DFT results

When an ordered monolayer of the carboxylic acid C7HF5O2 (R-COOH → RCOO* + ½ H2, R = pentafluorophenyl) on clean Cu(111) single-crystal surface (2.6 molecules per nm², 1 per cell) is calculated with optB88-vdW on rev-vdW-DF2 geometries (remark: not checked against measurements), the per-molecule reaction energy ΔE<sub>r</sub> (from the uncoated surface and gaseous reactant, ΔE<sub>r</sub> < 0 favorable) is -1.05 eV.
When a C atom (bonded to 2 H and 2 C) of intact adsorbed Si(nPr)Cl3 on Ru(0001)-(2×2) with 0.25 ML of O in hcp sites (coverage 0.99 per nm²) is calculated with RPBE ΔSCF on r²SCAN+rVV10 geometries (remark: its lab check passed, but had no case like this; at best metastable, as a reacted form is lower), the C 1s core-level binding energy relative to E<sub>F</sub> (calibrated against one experimental peak) is 284.96 eV.